Calculated properties

At the ωB97M-V/SMD//B3LYP-D4 with 12 explicit outer waters level, [Pt(NO3)(H2O)3]⁺(aq) + NO3⁻(aq) ⇌ [Pt(NO3)2(H2O)2](aq) + H2O (ligand, in any protonation state: nitrate) (remark: this method missed its lab check; the method's mean absolute error on like measurements is 2.5 log units) shows a log10 of the binding constant at 25 °C of -2.4 and a standard Gibbs energy of reaction at 25 °C of 13.8 kJ/mol.

According to DLPNO-CCSD(T)/CBS//B3LYP-D4 plus ωB97M-V/SMD solvation with no outer waters, the aqueous equilibrium [Cu(CN)(H2O)3] + CN⁻ ⇌ [Cu(CN)2(H2O)]⁻ + 2 H2O (ligand, in any protonation state: cyanide) (remark: the same calculation in ωB97M-V/SMD missed its lab check; the method's mean absolute error on like measurements is 9.5 log units) has a log10 of the binding constant at 25 °C of 18.1.

At the r2SCAN-D4/SMD//B3LYP-D4 with no outer waters level, the aqueous-phase ligand exchange [Pd(C2O4)(H2O)2] + C2O4²⁻ → [Pd(C2O4)2]²⁻ + 2 H2O (ligand, in any protonation state: oxalate) (remark: the same calculation in ωB97M-V/SMD missed its lab check; the method's mean absolute error on like measurements is 10.1 log units) shows a log10 of the binding constant at 25 °C of 17.7.

At the ωB97M-V/SMD//B3LYP-D4 with 12 explicit outer waters level, the aqueous equilibrium [Ga(NH2OH)2(H2O)4]³⁺ + NH2OH ⇌ [Ga(NH2OH)3(H2O)3]³⁺ + H2O (ligand, in any protonation state: hydroxylamine) (remark: this method missed its lab check; the method's mean absolute error on like measurements is 2.5 log units) shows a log10 of the binding constant at 25 °C of 0.5 and a standard Gibbs energy of reaction at 25 °C of -2.7 kJ/mol.

According to ωB97M-V/SMD//B3LYP-D4 with 12 explicit outer waters, the complexation reaction [Bi(C2O4)(H2O)6]⁺ + C2O4²⁻ → [Bi(C2O4)2(H2O)4]⁻ + 2 H2O in water (ligand, in any protonation state: oxalate) (remark: this method missed its lab check; the method's mean absolute error on like measurements is 2.5 log units) has a log10 of the binding constant at 25 °C of 5.3 and a standard Gibbs energy of reaction at 25 °C of -30.1 kJ/mol.

At the ωB97M-V/C-PCM//B3LYP-D4 with no outer waters level, the equilibrium between [Cr(H2O)6]³⁺ + C10H12N2O8⁴⁻ and [Cr(C10H12N2O8)]⁻ + 6 H2O in water (ligand, in any protonation state: ethylenediaminetetraacetate) (remark: the same calculation in ωB97M-V/SMD missed its lab check) shows a log10 of the binding constant at 25 °C of 95.8.

At the ωB97M-V/SMD//B3LYP-D4 with 12 explicit outer waters level, the aqueous-phase ligand exchange equilibrium [Au(C3H4N2)(H2O)3]³⁺ + C3H4N2 ⇄ [Au(C3H4N2)2(H2O)2]³⁺ + H2O (ligand, in any protonation state: pyrazole) (remark: this method missed its lab check; the method's mean absolute error on like measurements is 2.5 log units) shows a log10 of the binding constant at 25 °C of 9.1 and a standard Gibbs energy of reaction at 25 °C of -52.0 kJ/mol.

According to LC-ωPBE-D3(BJ)/SMD//B3LYP-D4 with no outer waters, HPO4²⁻ binding to [Mn(H2O)6]³⁺ in water to give [Mn(H2PO4)(OH)(H2O)4]⁺ with release of H2O (ligand, in any protonation state: phosphate) (remark: the same calculation in ωB97M-V/SMD missed its lab check; the method's mean absolute error on like measurements is 10.4 log units) has a log10 of the binding constant at 25 °C of 34.3.